Computed values

1. Ti2GaN (R-3m): PBEsol+DMFT maximum PM-phase persistent d-shell moment 0.056 μ_B, maximum instantaneous local moment of a d shell 1.548 μ_B, effective mass enhancement 1.189
2. SrCu3O4 (P4/mmm): PBEsol+DMFT maximum PM-phase persistent d-shell moment 0.813 μ_B, maximum instantaneous local moment of a d shell 0.930 μ_B
3. CdMnTe2 (Pmm2): PBEsol+DMFT (remark: not the ground state) maximum PM-phase persistent d-shell moment 4.820 μ_B, maximum instantaneous local moment of a d shell 4.839 μ_B
4. NiC2N2SeS (Cm), uniaxial [010] strain of +3%, laterally clamped: PBEsol+DMFT maximum PM-phase persistent d-shell moment 1.762 μ_B, maximum instantaneous local moment of a d shell 1.844 μ_B
5. CoNiTe4 (P21/c): PBEsol+DMFT maximum PM-phase persistent d-shell moment 0.227 μ_B, maximum instantaneous local moment of a d shell 1.379 μ_B, effective mass enhancement 1.363
6. Ti4Co3Cu (Pmmm): PBEsol+DMFT maximum PM-phase persistent d-shell moment 0.434 μ_B, maximum instantaneous local moment of a d shell 1.653 μ_B, effective mass enhancement 1.522
7. W4TiC5 (Amm2): PBEsol+DMFT maximum PM-phase persistent d-shell moment 0.136 μ_B, maximum instantaneous local moment of a d shell 1.532 μ_B, effective mass enhancement 1.038
8. TiGaAl (P-6m2), in the unit cell of ScGaAl: PBEsol+DMFT maximum PM-phase persistent d-shell moment 0.304 μ_B, maximum instantaneous local moment of a d shell 1.712 μ_B, effective mass enhancement 1.285
9. CdPtNiPb (F-43m): PBEsol+DMFT maximum PM-phase persistent d-shell moment 0.127 μ_B, maximum instantaneous local moment of a d shell 0.911 μ_B, effective mass enhancement 1.323
10. cubic MnZrF6 (Fm-3m), biaxial ε_∥ = +0.5%, (001) plane: PBEsol+DMFT maximum PM-phase persistent d-shell moment 4.918 μ_B, maximum instantaneous local moment of a d shell 4.926 μ_B
11. NiSe (Fm-3m): PBEsol+DMFT maximum PM-phase persistent d-shell moment 0.181 μ_B, maximum instantaneous local moment of a d shell 1.048 μ_B, effective mass enhancement 1.571
12. Heusler TiCo2Al (Fm-3m), +2% uniaxial strain along [110]: PBEsol+DMFT maximum PM-phase persistent d-shell moment 0.360 μ_B, maximum instantaneous local moment of a d shell 1.582 μ_B, effective mass enhancement 1.693